Calculated properties

Formula	Space group	System	Method	Remark	Isotropic ¹⁷O hyperfine coupling a [MHz]	Axial ¹⁷O hyperfine coupling b (A∥ = a + 2b) [MHz]	Quadrupole coupling eQVzz/h of ¹⁷O [MHz]	Net spin on the atom (in its Voronoi cell) [electrons]
monoclinic HfO2	P21/c	C on O's site next to Sn on Hf's site, charge +1, spin 1/2, on the O site with 3 Hf at a mean 2.08 Å, about C1 symmetry, nucleus: O with 4 Hf at 2.11 to 2.25 Å, 2.7 Å from the atom with the most spin	PBEsol on HSE06 geometries	this charge is never the stable one	-8.43	-3.20	-0.75	0.023